Within DD-r²SCAN, C on O's site next to interstitial Ga in β-Ga2O3 (space group C2/m) (in its lowest form at each charge) (remark: not checked against measurements) is found to have a defect relaxation volume in charge state +3 at E_F = E_VBM of 20.6 Å³, a relaxation volume in charge state +3 with the Fermi level at the conduction band minimum of 42.1 Å³, a formation energy shift per percent of tensile biaxial (001) strain, q = +3, at E_F = E_V of -450 meV/% and a rate of change of formation energy with axial tensile strain, stress applied along [100] only, charge +3, electron chemical potential at the valence band maximum of -162 meV/%.

Within HSEsol, an yttrium–magnesium defect pair (Y_Al–Mg_Al) in corundum (aluminium oxide) (global-minimum configuration found for each charge state) (remark: not checked against measurements) is found to have a V_rel (q = 0) of 16.2 Å³.

Within r2SCAN meta-GGA, an indium–indium defect pair (In_Hf–In_Hf) in monoclinic hafnium dioxide (global-minimum configuration found for each charge state) (remark: not checked against measurements) is found to have a V_rel (q = 0) of 6.5 Å³, a dE_f/dε for biaxial strain in the (001) plane, tension positive, q = 0 of -120 meV/% and a strain derivative of the defect formation energy under uniaxial tension along [100], charge state 0 of -59 meV/%.

Interstitial Mn in rhombohedral LaAlO3 (space group R-3c) (in the lowest form on its migration path) was studied in HSE06 hybrid DFT (remark: rough, as the host's stress is far from linear; a rival form or path lies close; not checked against measurements), where its defect relaxation volume in charge state +2 at E_F = E_VBM equals 18.5 Å³ and its relaxation volume in charge state +2 with the Fermi level at the conduction band minimum equals 15.6 Å³.

An indium–carbon defect pair (In_Ge–C_Ge) in diamond-cubic germanium (global-minimum configuration found for each charge state) was studied in r2SCAN meta-GGA, where its defect relaxation volume in charge state -1 at E_F = E_VBM equals -16.1 Å³, its relaxation volume in charge state -1 with the Fermi level at the conduction band minimum equals -23.5 Å³, its formation energy shift per percent of tensile biaxial (001) strain, q = -1, at E_F = E_V equals 94 meV/%, its minimum ∂E_form/∂ε over orientations, uniaxial tension along [110] with lateral relaxation, charge state -1, Fermi level at E_v equals 40 meV/% and its formation energy change per unit tensile strain under [110] uniaxial stress, highest value over orientations, q = -1, E_F at the valence band maximum equals 52 meV/%.

Within HSE06 hybrid DFT, a nitrogen–gallium defect pair (N_O–Ga_In) in bixbyite indium sesquioxide (space group Ia-3) (global-minimum configuration found for each charge state) (remark: not checked against measurements) is found to have a defect relaxation volume in charge state +1 at E_F = E_VBM of -4.2 Å³, a relaxation volume in charge state +1 with the Fermi level at the conduction band minimum of 1.8 Å³, a lowest (most negative or least positive) strain derivative of the formation energy among defect orientations, (001) biaxial tension, charge state +1, Fermi level at the valence band maximum of -25 meV/%, a max. slope of formation energy vs. (001) biaxial tensile strain across orientational variants of the defect, q = +1, E_F = VBM of 157 meV/%, a minimum ∂E_form/∂ε over orientations, uniaxial tension along [110] with lateral relaxation, charge state +1, Fermi level at E_v of -71 meV/% and a formation energy change per unit tensile strain under [110] uniaxial stress, highest value over orientations, q = +1, E_F at the valence band maximum of 97 meV/%.

Within r2SCAN meta-GGA, Br trapped at a vacancy of Ti in TiAl3 (space group I4/mmm) (Br next to 3 Ti and 9 Al, one Al atom moved from its own site to a site of Ti) (remark: rough, from a coarse k-mesh) is found to have a relaxation volume of 7.2 Å³.

Within r2SCAN meta-GGA, a tin–gold defect pair (Sn_Si–Au_Si) in diamond cubic silicon (space group Fd-3m) (global-minimum configuration found for each charge state) (remark: the spin is unsure) is found to have a defect relaxation volume in charge state +1 at E_F = E_VBM of 13.8 Å³, a relaxation volume in charge state +1 with the Fermi level at the conduction band minimum of 11.0 Å³, a lowest (most negative or least positive) strain derivative of the formation energy among defect orientations, (001) biaxial tension, charge state +1, Fermi level at the valence band maximum of -164 meV/%, a max. slope of formation energy vs. (001) biaxial tensile strain across orientational variants of the defect, q = +1, E_F = VBM of 10 meV/%, a minimum ∂E_form/∂ε over orientations, uniaxial tension along [110] with lateral relaxation, charge state +1, Fermi level at E_v of -128 meV/% and a formation energy change per unit tensile strain under [110] uniaxial stress, highest value over orientations, q = +1, E_F at the valence band maximum of 15 meV/%.